* HfPd (No. 11): DFT (r2SCAN) electronic density of states near the Fermi level (within about 0.4 eV) 0.600 states/eV per atom
* InCu3 (No. 187): mBEEF (remark: doubtful) electronic density of states near the Fermi level (within about 0.2 eV) 0.242 states/eV per atom
* MoZn3 (No. 123): DFT (PBEsol) min. optical phonon freq. at Γ (imag. as negative) 82.52 cm^-1
* VMnSe2 (No. 115): DFT (LDA) magnetic moment 0.00 Bohr magnetons per atom
* CaGa4P4S (No. 160): r2SCAN+D3(BJ)-ATM (remark: doubtful: it includes the strain energy of another functional's geometry) ΔHf -0.76 eV per atom
* PtAgCu6 (P4/mmm): DFT (PBEsol) bulk modulus K 173 GPa
* K2NaTaO8 (I-42m): mTASK harmonic average of the effective mass of holes over crystal directions 4.470 m_0
* Cs2ZrBr5Cl (No. 8): DFT (PBEsol) bulk modulus K 11 GPa
* LiBeAs (No. 186): DFT (PBEsol) single-crystal elastic constant C13 26.55 GPa, single-crystal elastic constant C33 144.2 GPa, single-crystal elastic constant C44 64.30 GPa, ν (Hill average) 0.171, longitudinal sound velocity vl (polycrystalline) 6.449 km/s, transverse sound velocity vt of the polycrystalline aggregate 4.063 km/s
* Ti3Zr3Au2 (R32): hybrid DFT (HSE06) electronic density of states near the Fermi level (within about 0.2 eV) 0.584 states/eV per atom
* MgTa2O6 (Imm2): r2SCAN+rVV10 (remark: doubtful: it includes the strain energy of another functional's geometry) ΔHf -3.13 eV per atom
* CaO (No. 63): DFT (PBEsol) energy relative to the rock-salt phase 88.60 meV per atom
* Sn3TeSe5 (No. 156): rVV10 (remark: without LO-TO splitting) highest optical phonon frequency at Γ 220 cm^-1
* Ag2ZnGeSe2S2 (No. 5): B3LYP calculated bandgap energy 1.55 eV
* Hf2ZrSe4Te2 (No. 156), at 1 GPa: r2SCAN+rVV10 (remark: without LO-TO splitting) highest optical phonon frequency at Γ 254 cm^-1
* Ba2F2ClBr (P4mm): hybrid DFT (HSE06) calculated minimum direct band gap 6.446 eV